Simulation summary

- ordered Cd<sub>0.5</sub>Hg<sub>0.5</sub>Te (Pnma), (001) surface, 6.0 Å thick layer: DFT-PBEsol average distance from each atom to its closest neighbor 2.776 Å, extent of the slab's atomic coordinates along the surface normal 4.003 Å, shortest interatomic contact 2.767 Å
- YHfPt<sub>4</sub>Ga<sub>2</sub> (P-6m2), (11-20) surface, 8.6 Å thick layer: DFT-r2SCAN average distance from each atom to its closest neighbor 2.623 Å, extent of the slab's atomic coordinates along the surface normal 6.534 Å, shortest interatomic contact 2.543 Å
- Y<sub>3</sub>IrAg<sub>2</sub> (P-3m1), (10-10) surface, 8.6 Å thick layer: DFT-r2SCAN average distance from each atom to its closest neighbor 2.916 Å, extent of the slab's atomic coordinates along the surface normal 7.065 Å, shortest interatomic contact 2.823 Å
- LaYRuCu, (110) slab, thickness ~7 Å, Au replacing the outermost Cu atoms: DFT-PBEsol average distance from each atom to its closest neighbor 2.872 Å, thickness t measured between outermost atomic centres 5.347 Å, nearest-neighbour separation between a substitutional atom and the host film 2.968 Å
- MgGa<sub>5</sub> (C2/m), (110) surface, 11.0 Å thick layer: DFT-PBEsol average distance from each atom to its closest neighbor 2.752 Å, extent of the slab's atomic coordinates along the surface normal 9.399 Å, shortest interatomic contact 2.716 Å
- Ta<sub>6</sub>Al<sub>7</sub>, (10-11) slab, thickness ~13 Å, Ge replacing the outermost Al atoms: DFT-PBEsol average distance from each atom to its closest neighbor 2.626 Å, thickness t measured between outermost atomic centres 12.63 Å, nearest-neighbour separation between a substitutional atom and the host film 2.712 Å
- Ti<sub>2</sub>NiZn<sub>5</sub> (I4/mmm), (100) surface, 5.7 Å thick layer: DFT-PBEsol average distance from each atom to its closest neighbor 2.547 Å, extent of the slab's atomic coordinates along the surface normal 3.996 Å, shortest interatomic contact 2.442 Å
- TiTe<sub>2</sub> (titanium ditelluride) (P6<sub>3</sub>mc), ultrathin sheet, 2 monolayers: r2SCAN+D3(BJ) average distance from each atom to its closest neighbor 2.764 Å, thickness t measured between outermost atomic centres 10.24 Å, mean interlayer d-spacing 6.804 Å
- Sc<sub>3</sub>Zr, (0001) slab, thickness ~8 Å, Y replacing the outermost Sc atoms: DFT-PBEsol average distance from each atom to its closest neighbor 3.145 Å, thickness t measured between outermost atomic centres 5.396 Å, nearest-neighbour separation between a substitutional atom and the host film 3.269 Å
- NbFe<sub>4</sub>B<sub>2</sub>, (100) slab, around 8 Å in thickness, indices relative to the ordered structure's axes, outermost Fe exchanged for Ru: DFT-PBEsol average distance from each atom to its closest neighbor 2.059 Å, thickness t measured between outermost atomic centres 7.096 Å, nearest-neighbour separation between a substitutional atom and the host film 2.066 Å
- RuIr<sub>4</sub> (I4/m), (100) surface, 9.0 Å thick layer: DFT-r2SCAN average distance from each atom to its closest neighbor 2.624 Å, extent of the slab's atomic coordinates along the surface normal 8.150 Å, shortest interatomic contact 2.591 Å
- AlBN2 (P-4m2), (100) surface, 4.2 Å film: DFT-HSE06 average distance from each atom to its closest neighbor 1.646 Å, extent of the slab's atomic coordinates along the surface normal 2.994 Å, shortest interatomic contact 1.532 Å
- PtNi<sub>5</sub>Al<sub>6</sub> (Cmmm), (010) surface, 12.3 Å thick layer: DFT-r2SCAN average distance from each atom to its closest neighbor 2.461 Å, extent of the slab's atomic coordinates along the surface normal 10.49 Å, shortest interatomic contact 2.381 Å
- Nb<sub>3</sub>Se<sub>2</sub> (I4/mmm), ultrathin sheet, 1-layer slab: r2SCAN+D3(BJ) average distance from each atom to its closest neighbor 2.710 Å, thickness t measured between outermost atomic centres 5.561 Å, lattice parameter a 3.394 Å
- TiTa<sub>2</sub>Ru<sub>4</sub>Al, (110) slab, thickness ~9 Å, Ga replacing the outermost Al atoms: DFT-PBEsol average distance from each atom to its closest neighbor 2.584 Å, thickness t measured between outermost atomic centres 7.090 Å, nearest-neighbour separation between a substitutional atom and the host film 2.646 Å
- MoCo<sub>2</sub>Pt, (100) slab, thickness ~7 Å, Rh replacing the outermost Co atoms: DFT-PBEsol average distance from each atom to its closest neighbor 2.516 Å, thickness t measured between outermost atomic centres 5.670 Å, nearest-neighbour separation between a substitutional atom and the host film 2.502 Å